DFT results

MgHfO3 (space group P4mm) was studied in mBJ, where its computed band gap equals 4.7 eV.